Computed values

An S atom (in OS; bonded to O, and to 2 O of the surface) of reacted SOCl2 (split into OS (on O and Zr), HCl (with H from the slab, on Zr) and Cl (on Zr)) on hydroxyl-covered monoclinic ZrO$_2$($\bar{1}$11) with a bridging OH density of 4.5 × 10¹⁴ cm⁻² (coverage 0.75 per nm²) was studied in HSE06 ΔSCF on r2SCAN+rVV10 geometries (remark: not checked against measurements; other products may be lower), where its core-level S 2p3/2 binding-energy shift (relative to S bonded to O and 2 Cl in gaseous SOCl2) equals -2.10 eV. An S atom (bonded to 2 H, and to Ge of the surface) of intact adsorbed H2S on adsorbate-free Ge(100) with buckled Ge-Ge dimers in a p(2×2) arrangement (coverage 0.78 per nm²) was studied in r2SCAN ΔSCF on r2SCAN+rVV10 geometries (remark: not checked against measurements; less sure, as electrons probably drifted into a level that the hole pulls down), where its core-level S 2p3/2 binding-energy shift (relative to S bonded to 2 H in gaseous H2S) equals -0.96 eV and its final-state (screening) part of the S 2p3/2 shift (relative to S bonded to 2 H in gaseous H2S) equals -3.20 eV. Within r2SCAN ΔSCF on r2SCAN+rVV10 geometries, an S atom (bonded to 3 Ru of the surface) of adsorbed atomic S on Ru(0001), with a quarter layer of O in hcp hollows (2×2) (coverage 0.99 per nm²) (remark: not checked against measurements) is found to have a core-level S 2p3/2 binding-energy shift (relative to S bonded to 2 H in gaseous H2S, after adding the adsorbate-free surface's work function) of -3.58 eV, an initial-state part of the S 2p3/2 shift (relative to S bonded to 2 H in gaseous H2S, after adding the adsorbate-free surface's work function) of 1.10 eV and a final-state (screening) part of the S 2p3/2 shift (relative to S bonded to 2 H in gaseous H2S, after adding the adsorbate-free surface's work function) of -4.68 eV. An S atom (bonded to O of the surface; accepting an H bond from O) of adsorbed atomic S on α-quartz SiO$_2$(0001) surface at a geminal hydroxyl coverage of 9.7 nm⁻² (coverage 0.70 per nm²) was studied in HSE06 ΔSCF on r2SCAN+rVV10 geometries (remark: not checked against measurements; at best metastable, as a reacted form is lower), where its core-level S 2p3/2 binding-energy shift (relative to S bonded to 2 H in gaseous H2S) equals -2.06 eV.